DFT results

Calculations on Hf2Al (I4/mcm) (r2SCAN structure) with r²SCAN yield a ρλ along the a axis at constant λ of 18.2 ×10⁻¹⁶ Ω m², a resistivity–mean free path product for transport along c, constant-λ approximation of 8.85 ×10⁻¹⁶ Ω m² and a resistivity-mean free path product ρλ in the constant-λ approximation (from the orientationally averaged conductivity) of 13.5 ×10⁻¹⁶ Ω m².